Relaxed structures from a DFT study of Al(CH3CH(CH2)CH3)3 adsorbed on Al/Sc-terminated Al3Sc(111) precovered with 6.9 Br per nm²

They can include metastable forms and reference structures, such as a clean host or a free molecule. Learned potentials proposed many of the starting structures, and made any amorphous part.

A slab (Al84Br14Sc28), relaxed in rev-vdW-DF2 with the first 56 atoms held:
126
Lattice="15.3199 0 0 -7.66 13.2674 0 0 0 22.5" pbc="T T F"
Sc 0 0 6
Al 7.66 0 6
Al 2.736 0.948 6
Al 10.396 0.948 6
Sc 5.471 1.895 6
Al 13.131 1.895 6
Al 0.547 2.843 6
Al 8.207 2.843 6
Al 3.283 3.791 6
Sc 10.943 3.791 6
Al -1.641 4.738 6
Al 6.019 4.738 6
Sc 1.094 5.686 6
Al 8.754 5.686 6
Al -3.83 6.634 6
Al 3.83 6.634 6
Al -1.094 7.581 6
Sc 6.566 7.581 6
Al 1.641 8.529 6
Al 9.301 8.529 6
Sc -3.283 9.477 6
Al 4.377 9.477 6
Al -0.547 10.424 6
Al 7.113 10.424 6
Al -5.471 11.372 6
Sc 2.189 11.372 6
Al -2.736 12.32 6
Al 4.924 12.32 6
Al 6.019 0.316 8.364
Al 13.678 0.316 8.364
Al 1.094 1.264 8.364
Sc 8.754 1.264 8.364
Al 3.83 2.211 8.364
Al 11.49 2.211 8.364
Sc -1.094 3.159 8.364
Al 6.566 3.159 8.364
Al 1.641 4.107 8.364
Al 9.301 4.107 8.364
Sc 4.377 5.054 8.364
Al 12.037 5.054 8.364
Al -0.547 6.002 8.364
Al 7.113 6.002 8.364
Al 2.189 6.95 8.364
Sc 9.848 6.95 8.364
Al -2.736 7.897 8.364
Al 4.924 7.897 8.364
Sc 0 8.845 8.364
Al 7.66 8.845 8.364
Al -4.924 9.793 8.364
Al 2.736 9.793 8.364
Al -2.189 10.74 8.364
Sc 5.471 10.74 8.364
Al 0.547 11.688 8.364
Al 8.207 11.688 8.364
Sc -4.377 12.636 8.364
Al 3.283 12.636 8.364
Al 4.422 0.631 10.712
Al -0.516 1.59 10.715
Al 4.908 3.452 10.734
Al 12.575 3.481 10.701
Sc 7.633 4.425 10.735
Al 5.489 6.362 10.709
Al 0.548 7.245 10.699
Al 8.22 7.247 10.721
Al -4.355 8.239 10.702
Al 6.042 9.142 10.746
Al 1.078 10.118 10.714
Sc -1.074 12.023 10.724
Al -6.033 12.946 10.733
Al 1.67 12.919 10.714
Sc 12.058 0.64 10.782
Al 7.125 1.606 10.773
Sc 2.212 2.501 10.758
Al 9.874 2.526 10.758
Al 0.005 4.429 10.779
Al 2.728 5.386 10.769
Al 10.405 5.364 10.777
Sc 3.264 8.223 10.779
Al -1.655 9.164 10.772
Sc 8.757 10.089 10.775
Al 3.809 11.043 10.763
Al -3.831 11.089 10.812
Al 6.575 12.028 10.757
Sc -2.19 6.318 10.877
Al 13.218 2.005 12.973
Al 8.267 2.855 13.048
Al 5.91 4.812 12.976
Al 9.376 8.413 12.968
Al 1.496 8.538 12.96
Al -0.582 10.429 13.046
Al 7.71 0.046 13.065
Al 2.794 0.823 13.051
Al 10.352 0.89 13.127
Al 0.565 2.86 13.063
Al 3.266 3.83 13.078
Al 8.779 5.658 13.052
Al 3.888 6.637 13.126
Al 4.424 9.483 13.1
Al 7.073 10.459 13.091
Al -5.517 11.42 13.132
Al 4.898 12.275 13.102
Al -2.739 12.394 13.077
Sc 15.286 0.007 13.177
Sc 5.473 1.931 13.193
Sc 10.959 3.776 13.234
Al -1.593 4.639 13.154
Sc 1.1 5.7 13.235
Al 11.391 6.664 13.167
Sc 6.599 7.604 13.182
Al -1.039 7.669 13.159
Sc 2.165 11.338 13.201
Sc -3.304 9.513 13.257
Br 1.271 1.315 15.185
Br 7.358 2.028 15.244
Br 7.151 5.737 15.164
Br 0.265 11.669 15.217
Br 11.007 1.99 15.309
Br 4.165 3.159 15.3
Br 2.673 6.56 15.321
Br 7.236 9.223 15.289
Br 3.388 10.092 15.304
Br 5.96 12.825 15.304
Br -0.494 4.993 15.373
Br 11.153 5.511 15.37
Br -1.906 8.429 15.374
Br -4.676 10.65 15.356

A slab (Al84Br14Sc28), relaxed in rev-vdW-DF2 with the first 56 atoms held:
126
Lattice="15.3199 0 0 -7.66 13.2674 0 0 0 22.5" pbc="T T F"
Sc 0 0 6
Al 7.66 0 6
Al 2.736 0.948 6
Al 10.396 0.948 6
Sc 5.471 1.895 6
Al 13.131 1.895 6
Al 0.547 2.843 6
Al 8.207 2.843 6
Al 3.283 3.791 6
Sc 10.943 3.791 6
Al -1.641 4.738 6
Al 6.019 4.738 6
Sc 1.094 5.686 6
Al 8.754 5.686 6
Al -3.83 6.634 6
Al 3.83 6.634 6
Al -1.094 7.581 6
Sc 6.566 7.581 6
Al 1.641 8.529 6
Al 9.301 8.529 6
Sc -3.283 9.477 6
Al 4.377 9.477 6
Al -0.547 10.424 6
Al 7.113 10.424 6
Al -5.471 11.372 6
Sc 2.189 11.372 6
Al -2.736 12.32 6
Al 4.924 12.32 6
Al 6.019 0.316 8.364
Al 13.678 0.316 8.364
Al 1.094 1.264 8.364
Sc 8.754 1.264 8.364
Al 3.83 2.211 8.364
Al 11.49 2.211 8.364
Sc -1.094 3.159 8.364
Al 6.566 3.159 8.364
Al 1.641 4.107 8.364
Al 9.301 4.107 8.364
Sc 4.377 5.054 8.364
Al 12.037 5.054 8.364
Al -0.547 6.002 8.364
Al 7.113 6.002 8.364
Al 2.189 6.95 8.364
Sc 9.848 6.95 8.364
Al -2.736 7.897 8.364
Al 4.924 7.897 8.364
Sc 0 8.845 8.364
Al 7.66 8.845 8.364
Al -4.924 9.793 8.364
Al 2.736 9.793 8.364
Al -2.189 10.74 8.364
Sc 5.471 10.74 8.364
Al 0.547 11.688 8.364
Al 8.207 11.688 8.364
Sc -4.377 12.636 8.364
Al 3.283 12.636 8.364
Al 4.423 0.63 10.71
Al -0.516 1.589 10.714
Al 4.908 3.452 10.734
Al 12.576 3.48 10.703
Sc 7.634 4.423 10.735
Al 5.49 6.362 10.71
Al 0.548 7.244 10.698
Al 8.221 7.247 10.723
Al -4.355 8.238 10.702
Al 6.042 9.142 10.746
Al 1.079 10.116 10.712
Sc -1.073 12.022 10.725
Al -6.031 12.946 10.734
Al 1.671 12.919 10.715
Sc 12.06 0.639 10.782
Al 7.124 1.605 10.774
Sc 2.213 2.5 10.759
Al 9.875 2.525 10.761
Al 0.006 4.428 10.779
Al 2.728 5.386 10.769
Al 10.405 5.362 10.776
Sc 3.264 8.223 10.78
Al -1.654 9.163 10.774
Sc 8.758 10.089 10.775
Al 3.808 11.044 10.764
Al -3.831 11.088 10.812
Al 6.575 12.027 10.758
Sc -2.191 6.318 10.877
Al 13.22 2.003 12.973
Al 5.911 4.812 12.975
Al 9.377 8.415 12.968
Al 1.492 8.538 12.959
Al -0.581 10.43 13.047
Al 7.711 0.047 13.066
Al 2.797 0.817 13.053
Al 10.35 0.889 13.127
Al 0.561 2.858 13.061
Al 8.267 2.856 13.053
Al 3.266 3.83 13.078
Al 8.78 5.659 13.052
Al 3.889 6.638 13.126
Al 4.425 9.483 13.1
Al 7.071 10.458 13.09
Al -5.518 11.416 13.13
Al 4.895 12.278 13.103
Al -2.734 12.394 13.071
Sc 15.286 0.006 13.177
Sc 5.472 1.933 13.194
Sc 10.959 3.776 13.237
Al -1.593 4.638 13.153
Sc 1.099 5.7 13.236
Al 11.389 6.664 13.168
Sc 6.599 7.604 13.183
Al -1.042 7.668 13.159
Sc 2.164 11.337 13.199
Sc -3.304 9.512 13.257
Br 1.275 1.312 15.185
Br 7.356 2.025 15.248
Br 7.152 5.737 15.164
Br 0.266 11.666 15.22
Br 11.008 1.988 15.309
Br 4.163 3.163 15.299
Br 2.673 6.561 15.321
Br 7.246 9.223 15.288
Br 3.392 10.093 15.304
Br 5.96 12.824 15.305
Br -0.492 4.991 15.374
Br 11.155 5.51 15.372
Br -1.906 8.429 15.374
Br -4.668 10.657 15.355

A slab (Al84Br14Sc28), relaxed in rev-vdW-DF2 with the first 56 atoms held:
126
Lattice="15.3199 0 0 -7.66 13.2674 0 0 0 22.5" pbc="T T F"
Sc 0 0 6
Al 7.66 0 6
Al 2.736 0.948 6
Al 10.396 0.948 6
Sc 5.471 1.895 6
Al 13.131 1.895 6
Al 0.547 2.843 6
Al 8.207 2.843 6
Al 3.283 3.791 6
Sc 10.943 3.791 6
Al -1.641 4.738 6
Al 6.019 4.738 6
Sc 1.094 5.686 6
Al 8.754 5.686 6
Al -3.83 6.634 6
Al 3.83 6.634 6
Al -1.094 7.581 6
Sc 6.566 7.581 6
Al 1.641 8.529 6
Al 9.301 8.529 6
Sc -3.283 9.477 6
Al 4.377 9.477 6
Al -0.547 10.424 6
Al 7.113 10.424 6
Al -5.471 11.372 6
Sc 2.189 11.372 6
Al -2.736 12.32 6
Al 4.924 12.32 6
Al 6.019 0.316 8.364
Al 13.678 0.316 8.364
Al 1.094 1.264 8.364
Sc 8.754 1.264 8.364
Al 3.83 2.211 8.364
Al 11.49 2.211 8.364
Sc -1.094 3.159 8.364
Al 6.566 3.159 8.364
Al 1.641 4.107 8.364
Al 9.301 4.107 8.364
Sc 4.377 5.054 8.364
Al 12.037 5.054 8.364
Al -0.547 6.002 8.364
Al 7.113 6.002 8.364
Al 2.189 6.95 8.364
Sc 9.848 6.95 8.364
Al -2.736 7.897 8.364
Al 4.924 7.897 8.364
Sc 0 8.845 8.364
Al 7.66 8.845 8.364
Al -4.924 9.793 8.364
Al 2.736 9.793 8.364
Al -2.189 10.74 8.364
Sc 5.471 10.74 8.364
Al 0.547 11.688 8.364
Al 8.207 11.688 8.364
Sc -4.377 12.636 8.364
Al 3.283 12.636 8.364
Al 4.39 0.63 10.711
Sc 2.205 2.52 10.738
Al 12.545 3.457 10.681
Sc 7.656 4.459 10.718
Al 2.712 5.388 10.737
Al 10.42 5.356 10.739
Al 5.483 6.34 10.687
Al 0.549 7.276 10.742
Al 8.186 7.29 10.713
Al 1.094 10.104 10.697
Al -3.811 11.05 10.706
Al 3.815 11.062 10.685
Al 1.629 12.935 10.678
Sc 12.017 0.627 10.811
Al -0.537 1.563 10.767
Al 7.088 1.58 10.752
Al 9.818 2.518 10.782
Al 4.912 3.478 10.787
Al 0.014 4.421 10.757
Sc -2.178 6.277 10.783
Al -4.364 8.228 10.791
Sc 3.288 8.225 10.832
Al -1.63 9.157 10.792
Al 6.015 9.166 10.776
Sc 8.772 10.113 10.769
Sc -1.088 11.995 10.84
Al 6.583 12.024 10.77
Al -6 12.951 10.767
Al 2.777 0.894 13.032
Al 8.15 2.836 12.982
Al 0.543 2.874 13.038
Al 8.797 5.757 13.006
Al -1.07 7.653 13.02
Al 10.296 0.917 13.127
Al 13.16 1.982 13.065
Al 3.259 3.842 13.109
Al -1.623 4.599 13.123
Al 5.977 4.753 13.069
Al 3.875 6.517 13.059
Al -3.828 6.648 13.11
Al 9.294 8.476 13.109
Al 1.561 8.586 13.146
Al 7.089 10.41 13.063
Al -5.399 11.432 13.061
Sc 2.19 11.368 13.11
Al 4.9 12.22 13.097
Al -2.857 12.349 13.05
Al 7.729 0.041 13.163
Sc 15.3 0.01 13.22
Sc 5.463 1.904 13.237
Sc 10.927 3.78 13.182
Sc 1.071 5.691 13.194
Sc 6.549 7.574 13.164
Al 4.384 9.544 13.193
Al -0.477 10.397 13.207
Sc -3.271 9.502 13.255
Br 13.301 0.389 15.172
Br 1.262 1.569 15.178
Br 7.38 5.812 15.199
Br 2.412 7.035 15.2
Br 8.282 11.444 15.169
Br 6.542 0.508 15.338
Br 10.205 2.174 15.3
Br 4.344 3.318 15.339
Br -0.562 5.264 15.317
Br 11.267 5.459 15.301
Br -4.912 8.844 15.341
Br 5.475 8.853 15.354
Br -1.639 10.126 15.384
Br 2.256 11.392 15.621

A slab (Al85Br14C12H27Sc28), relaxed in rev-vdW-DF2 with the first 56 atoms held:
166
Lattice="15.3199 0 0 -7.66 13.2674 0 0 0 27.5" pbc="T T F"
Sc 0 0 6
Al 7.66 0 6
Al 2.736 0.948 6
Al 10.396 0.948 6
Sc 5.471 1.895 6
Al 13.131 1.895 6
Al 0.547 2.843 6
Al 8.207 2.843 6
Al 3.283 3.791 6
Sc 10.943 3.791 6
Al -1.641 4.738 6
Al 6.019 4.738 6
Sc 1.094 5.686 6
Al 8.754 5.686 6
Al -3.83 6.634 6
Al 3.83 6.634 6
Al -1.094 7.581 6
Sc 6.566 7.581 6
Al 1.641 8.529 6
Al 9.301 8.529 6
Sc -3.283 9.477 6
Al 4.377 9.477 6
Al -0.547 10.424 6
Al 7.113 10.424 6
Al -5.471 11.372 6
Sc 2.189 11.372 6
Al -2.736 12.32 6
Al 4.924 12.32 6
Al 6.019 0.316 8.364
Al 13.678 0.316 8.364
Al 1.094 1.264 8.364
Sc 8.754 1.264 8.364
Al 3.83 2.211 8.364
Al 11.49 2.211 8.364
Sc -1.094 3.159 8.364
Al 6.566 3.159 8.364
Al 1.641 4.107 8.364
Al 9.301 4.107 8.364
Sc 4.377 5.054 8.364
Al 12.037 5.054 8.364
Al -0.547 6.002 8.364
Al 7.113 6.002 8.364
Al 2.189 6.95 8.364
Sc 9.848 6.95 8.364
Al -2.736 7.897 8.364
Al 4.924 7.897 8.364
Sc 0 8.845 8.364
Al 7.66 8.845 8.364
Al -4.924 9.793 8.364
Al 2.736 9.793 8.364
Al -2.189 10.74 8.364
Sc 5.471 10.74 8.364
Al 0.547 11.688 8.364
Al 8.207 11.688 8.364
Sc -4.377 12.636 8.364
Al 3.283 12.636 8.364
Al 4.388 0.626 10.718
Al 7.087 1.582 10.745
Sc 2.207 2.519 10.74
Al 12.546 3.457 10.681
Sc 7.655 4.455 10.723
Al 2.711 5.388 10.737
Al 10.418 5.354 10.736
Al 5.483 6.34 10.688
Al 0.552 7.275 10.74
Al 8.182 7.288 10.71
Al 1.094 10.105 10.697
Al -3.814 11.05 10.704
Al 3.815 11.063 10.686
Al 1.629 12.936 10.676
Sc 12.018 0.629 10.811
Al -0.537 1.566 10.77
Al 9.814 2.514 10.787
Al 4.909 3.483 10.786
Al 0.015 4.42 10.759
Sc -2.179 6.278 10.783
Al -4.367 8.225 10.784
Sc 3.29 8.224 10.831
Al -1.633 9.156 10.785
Al 6.014 9.166 10.777
Sc 8.772 10.117 10.769
Sc -1.093 11.995 10.838
Al 6.583 12.025 10.773
Al -6.002 12.953 10.772
Al 2.777 0.892 13.038
Al 8.142 2.83 13.002
Al 0.547 2.877 13.048
Al 8.797 5.754 13.005
Al -1.065 7.648 13.012
Al 7.73 0.05 13.139
Al 10.302 0.917 13.126
Al 13.161 1.987 13.069
Al 3.256 3.844 13.111
Al -1.62 4.602 13.125
Al 5.978 4.753 13.078
Al 3.875 6.518 13.062
Al -3.827 6.641 13.102
Al 9.286 8.473 13.08
Al 7.085 10.413 13.064
Al -5.394 11.432 13.075
Sc 2.187 11.371 13.11
Al 4.899 12.223 13.098
Al -2.848 12.338 13.092
Sc 15.298 0.014 13.224
Sc 5.459 1.908 13.208
Sc 10.929 3.781 13.174
Sc 1.074 5.695 13.196
Sc 6.544 7.572 13.168
Al 1.566 8.59 13.15
Sc -3.274 9.494 13.237
Al 4.38 9.547 13.197
Al -0.478 10.396 13.182
Br 13.295 0.409 15.176
Br 1.282 1.561 15.185
Br 7.408 5.832 15.206
Br 2.404 7.049 15.205
Br 8.262 11.436 15.164
Br 6.399 0.339 15.282
Br 10.147 2.189 15.289
Br 4.384 3.325 15.327
Br -0.565 5.289 15.319
Br 11.284 5.451 15.293
Br -4.947 8.819 15.298
Br 5.471 8.854 15.357
Br -1.59 9.897 15.399
Br 2.245 11.471 15.62
H -3.775 12.06 16.554
H -4.983 11.064 17.358
H 4.443 1.099 17.451
H -3.144 8.121 17.505
H 0.859 9.545 17.46
C -4.115 11.723 17.555
H 2.186 0.117 17.82
H 10.178 6.655 17.801
H -0.516 11.749 17.901
H -0.343 8.499 18.259
Al -2.693 10.51 18.283
C 0.522 9.161 18.435
C -4.605 12.945 18.355
C 4.118 0.774 18.451
C -3.224 8.598 18.503
H 9.966 9.017 18.536
C -0.916 11.239 18.801
C 10.213 6.916 18.87
H 1.334 8.541 18.85
H 5.009 0.418 18.993
H 3.731 1.658 18.982
H -2.493 8.053 19.131
C -4.637 8.361 19.071
H 9.207 6.754 19.292
H 10.905 6.214 19.365
C 0.162 10.306 19.387
H 1.086 10.9 19.539
H -1.106 12.062 19.518
H -5.855 11.746 19.692
C -5.094 12.541 19.747
H 2.127 0.128 20.286
H -4.256 12.163 20.361
C -4.686 8.73 20.557
H -1.169 9.153 20.68
H -4.369 9.771 20.733
C -0.258 9.769 20.758
H 9.62 8.617 20.972
H -4.011 8.076 21.135
H 0.53 9.141 21.202
H -0.469 10.591 21.459

A slab (Al85Br14C12H27Sc28), relaxed in rev-vdW-DF2 with the first 56 atoms held:
166
Lattice="15.3199 0 0 -7.66 13.2674 0 0 0 27.5" pbc="T T F"
Sc 0 0 6
Al 7.66 0 6
Al 2.736 0.948 6
Al 10.396 0.948 6
Sc 5.471 1.895 6
Al 13.131 1.895 6
Al 0.547 2.843 6
Al 8.207 2.843 6
Al 3.283 3.791 6
Sc 10.943 3.791 6
Al -1.641 4.738 6
Al 6.019 4.738 6
Sc 1.094 5.686 6
Al 8.754 5.686 6
Al -3.83 6.634 6
Al 3.83 6.634 6
Al -1.094 7.581 6
Sc 6.566 7.581 6
Al 1.641 8.529 6
Al 9.301 8.529 6
Sc -3.283 9.477 6
Al 4.377 9.477 6
Al -0.547 10.424 6
Al 7.113 10.424 6
Al -5.471 11.372 6
Sc 2.189 11.372 6
Al -2.736 12.32 6
Al 4.924 12.32 6
Al 6.019 0.316 8.364
Al 13.678 0.316 8.364
Al 1.094 1.264 8.364
Sc 8.754 1.264 8.364
Al 3.83 2.211 8.364
Al 11.49 2.211 8.364
Sc -1.094 3.159 8.364
Al 6.566 3.159 8.364
Al 1.641 4.107 8.364
Al 9.301 4.107 8.364
Sc 4.377 5.054 8.364
Al 12.037 5.054 8.364
Al -0.547 6.002 8.364
Al 7.113 6.002 8.364
Al 2.189 6.95 8.364
Sc 9.848 6.95 8.364
Al -2.736 7.897 8.364
Al 4.924 7.897 8.364
Sc 0 8.845 8.364
Al 7.66 8.845 8.364
Al -4.924 9.793 8.364
Al 2.736 9.793 8.364
Al -2.189 10.74 8.364
Sc 5.471 10.74 8.364
Al 0.547 11.688 8.364
Al 8.207 11.688 8.364
Sc -4.377 12.636 8.364
Al 3.283 12.636 8.364
Al 4.424 0.627 10.716
Al -0.515 1.588 10.715
Al 4.908 3.452 10.737
Al 12.577 3.48 10.702
Sc 7.635 4.424 10.736
Al 5.49 6.363 10.708
Al 0.548 7.244 10.698
Al 8.219 7.246 10.719
Al -4.354 8.238 10.702
Al 6.042 9.143 10.746
Al 1.079 10.116 10.711
Sc -1.072 12.022 10.723
Al -6.031 12.946 10.737
Al 1.672 12.92 10.713
Sc 12.06 0.641 10.783
Al 7.123 1.607 10.772
Sc 2.213 2.497 10.76
Al 9.875 2.525 10.762
Al 0.005 4.426 10.78
Al 2.727 5.386 10.769
Al 10.405 5.364 10.775
Sc 3.263 8.223 10.778
Al -1.653 9.163 10.775
Sc 8.757 10.088 10.774
Al 3.808 11.046 10.763
Al -3.829 11.087 10.814
Al 6.576 12.029 10.758
Sc -2.19 6.318 10.873
Al 13.222 2.004 12.977
Al 5.912 4.816 12.976
Al 9.374 8.412 12.963
Al 1.492 8.54 12.962
Al -0.585 10.429 13.047
Al 7.712 0.054 13.053
Al 2.8 0.815 13.064
Al 10.351 0.89 13.131
Al 0.561 2.858 13.061
Al 8.268 2.858 13.055
Al 3.263 3.831 13.074
Al 8.779 5.661 13.054
Al 3.889 6.639 13.121
Al 4.423 9.483 13.089
Al 7.072 10.459 13.092
Al -5.517 11.414 13.125
Al 4.896 12.279 13.105
Al -2.729 12.388 13.086
Sc 15.288 0.006 13.186
Sc 5.474 1.934 13.199
Sc 10.96 3.778 13.234
Al -1.594 4.641 13.152
Sc 1.098 5.701 13.237
Al 11.391 6.663 13.164
Sc 6.599 7.606 13.182
Al -1.041 7.664 13.157
Sc 2.161 11.339 13.199
Sc -3.301 9.51 13.258
Br 1.309 1.278 15.198
Br 7.157 5.744 15.165
Br 0.273 11.689 15.24
Br 11.007 2.005 15.309
Br 7.362 2.051 15.25
Br 4.167 3.193 15.289
Br 2.675 6.566 15.315
Br 7.19 9.231 15.295
Br 3.389 10.075 15.286
Br -4.727 10.587 15.342
Br 5.955 12.837 15.308
Br -0.493 4.976 15.373
Br 11.153 5.516 15.37
Br -1.903 8.409 15.373
H -2.869 13.132 16.412
H -2.309 10.741 17.117
H 0.82 9.21 17.212
H 2.944 12.926 17.165
C 4.808 0.181 17.47
H 4.063 0.984 17.59
H 5.802 0.613 17.675
H 0.665 6.744 17.69
H 8.227 0.324 17.825
H 2.9 11.361 18.009
C 3.088 12.438 18.142
C -2.182 11.1 18.159
H -4.175 11.931 18.176
C 0.697 9.47 18.282
Al -0.209 11.239 18.387
C -3.144 12.272 18.402
H 4.146 12.558 18.424
H -1.086 8.277 18.567
H 1.726 9.515 18.687
C 0.683 12.985 18.746
C 0.601 6.973 18.764
H -2.496 10.237 18.779
C -0.065 8.334 18.992
H 1.628 6.973 19.168
C 2.153 13.029 19.199
H 10.104 0.822 19.337
H 0.043 6.157 19.253
H 7.717 0.239 19.496
C -3.133 12.716 19.867
H 3.793 0.249 20.05
H -2.141 13.102 20.155
C -0.196 8.622 20.49
H 2.089 11.256 20.469
H -3.374 11.877 20.537
C 2.341 12.327 20.547
H -0.731 9.57 20.68
H 3.382 12.398 20.897
H -0.747 7.826 21.013
H 0.8 8.705 20.955
H 1.693 12.769 21.32

A slab (Al85Br14C12H27Sc28), relaxed in rev-vdW-DF2 with the first 56 atoms held:
166
Lattice="15.3199 0 0 -7.66 13.2674 0 0 0 27.5" pbc="T T F"
Sc 0 0 6
Al 7.66 0 6
Al 2.736 0.948 6
Al 10.396 0.948 6
Sc 5.471 1.895 6
Al 13.131 1.895 6
Al 0.547 2.843 6
Al 8.207 2.843 6
Al 3.283 3.791 6
Sc 10.943 3.791 6
Al -1.641 4.738 6
Al 6.019 4.738 6
Sc 1.094 5.686 6
Al 8.754 5.686 6
Al -3.83 6.634 6
Al 3.83 6.634 6
Al -1.094 7.581 6
Sc 6.566 7.581 6
Al 1.641 8.529 6
Al 9.301 8.529 6
Sc -3.283 9.477 6
Al 4.377 9.477 6
Al -0.547 10.424 6
Al 7.113 10.424 6
Al -5.471 11.372 6
Sc 2.189 11.372 6
Al -2.736 12.32 6
Al 4.924 12.32 6
Al 6.019 0.316 8.364
Al 13.678 0.316 8.364
Al 1.094 1.264 8.364
Sc 8.754 1.264 8.364
Al 3.83 2.211 8.364
Al 11.49 2.211 8.364
Sc -1.094 3.159 8.364
Al 6.566 3.159 8.364
Al 1.641 4.107 8.364
Al 9.301 4.107 8.364
Sc 4.377 5.054 8.364
Al 12.037 5.054 8.364
Al -0.547 6.002 8.364
Al 7.113 6.002 8.364
Al 2.189 6.95 8.364
Sc 9.848 6.95 8.364
Al -2.736 7.897 8.364
Al 4.924 7.897 8.364
Sc 0 8.845 8.364
Al 7.66 8.845 8.364
Al -4.924 9.793 8.364
Al 2.736 9.793 8.364
Al -2.189 10.74 8.364
Sc 5.471 10.74 8.364
Al 0.547 11.688 8.364
Al 8.207 11.688 8.364
Sc -4.377 12.636 8.364
Al 3.283 12.636 8.364
Al 4.376 0.637 10.716
Sc 12.055 0.616 10.726
Al -0.534 1.564 10.748
Al 4.955 3.44 10.726
Al 12.551 3.467 10.707
Al 10.418 5.367 10.707
Sc -2.182 6.295 10.74
Al 8.201 7.267 10.707
Al 1.098 10.134 10.676
Al -3.818 11.038 10.704
Al 3.863 11.034 10.723
Al 6.579 12.023 10.71
Al 1.673 12.933 10.704
Al 7.115 1.559 10.759
Sc 2.209 2.546 10.758
Al 9.854 2.507 10.775
Al 0.052 4.428 10.785
Sc 7.685 4.429 10.765
Al 2.713 5.409 10.781
Al 5.492 6.317 10.776
Al 0.528 7.232 10.783
Al -4.374 8.22 10.776
Sc 3.266 8.221 10.769
Al 6.032 9.143 10.77
Al -1.639 9.173 10.782
Sc -1.096 12.015 10.803
Al -6.014 12.947 10.775
Sc 8.749 10.114 10.871
Al 3.396 3.851 13.02
Al -1.639 4.618 13.007
Al 8.845 5.777 12.978
Al 11.482 6.634 13.045
Al 1.491 8.594 12.955
Al -2.862 12.325 12.985
Al 4.93 12.273 13.047
Al 2.735 0.942 13.059
Al 10.388 0.864 13.08
Al 13.126 1.933 13.059
Al 0.512 2.809 13.099
Al 8.187 2.798 13.064
Al 5.997 4.683 13.099
Al 3.879 6.627 13.107
Al -1.131 7.601 13.081
Al 9.345 8.428 13.143
Al 4.394 9.465 13.106
Al 6.969 10.457 13.132
Sc 2.217 11.345 13.065
Al -5.405 11.447 13.147
Sc 5.511 1.834 13.192
Sc 10.912 3.757 13.163
Sc 6.584 7.583 13.219
Sc -3.289 9.483 13.235
Al -0.48 10.431 13.166
Al 0.133 13.247 13.195
Sc 7.659 13.258 13.205
Sc 1.1 5.692 13.383
Br 13.533 0.606 15.238
Br 3.675 2.327 15.169
Br 12.246 5.075 15.152
Br 9.299 3.191 15.312
Br 6.73 5.763 15.252
Br -0.287 7.196 15.343
Br 3.087 10.124 15.277
Br -1.802 10.463 15.309
Br 6.707 0.645 15.35
Br 0.487 3.738 15.375
Br 3.061 6.308 15.382
Br -4.875 8.785 15.363
Br 6.846 9.296 15.357
Br -6.249 12.3 15.356
H 10.968 0.638 16.716
H 9.918 6.018 16.766
H 6.283 3.5 17.14
H 9.308 0.863 17.308
C 10.316 0.53 17.599
H 11.689 2.964 17.592
H 8.448 6.256 17.693
H -3.211 6.894 17.65
C 9.483 5.876 17.773
H 2.598 12.724 17.841
H 5.431 1.431 18.233
C 6.267 3.455 18.247
Al 9.352 3.92 18.182
H 4.199 2.719 18.294
H 12.961 0.837 18.415
H 4.878 5.138 18.389
H 7.804 1.955 18.529
C 11.003 2.837 18.455
H 6.589 5.614 18.482
C 5.202 2.425 18.646
H 10.016 7.814 18.58
C 7.662 3.031 18.742
C -3.553 6.593 18.653
C 10.872 1.335 18.779
C 5.867 4.837 18.77
H 12.077 5.547 18.811
C 10.25 6.75 18.788
C 12.216 0.744 19.223
H 11.535 3.33 19.295
H -3.022 7.215 19.39
H 4.467 12.943 19.479
H 10.164 1.221 19.622
H 5.158 2.329 19.744
H 7.665 3.085 19.853
H 5.812 4.825 19.872
H 12.613 1.274 20.102
C 9.793 6.457 20.22
H 8.701 6.563 20.322
H 10.06 5.425 20.514
H 10.27 7.132 20.947
